Calculated properties

Q: What does hybrid DFT (HSE06) give for Cl(F) in Ba(PF6)F [#2] (on the 2i (0.28, 0.59, 0.59) site)?
A: The double donor level (2+/+) above Ev is 1.59 eV, the double donor level (2+/+) below Ec is 7.10 eV, the donor level (+/0) above Ev is 1.73 eV and the donor level (+/0) below Ec is 6.95 eV.